DFT results

Calculations on ZrO2 (space group I4/mmm) with DFT (r2SCAN) yield an E_form of -3.51 eV atom⁻¹. As measured, ZrO2 (monoclinic, P21/c) has a formation enthalpy of -263.1 kcal/mol (298 K).
Calculations on SnBaNa2Te4 (space group I-42m) with HSEsol yield an E_form of -1.02 eV atom⁻¹.
Calculations on sodium carbide (space group I4/mmm) with DFT (r2SCAN) yield an E_form of 0.17 eV atom⁻¹. Experiment gives Na2C2 (I41/acd) a formation enthalpy of 17.18 kJ/mol (298 K).
Calculations on CaCu3(OH)6Cl2 (space group C2) with r2SCAN+rVV10 yield an E_form of -1.27 eV atom⁻¹.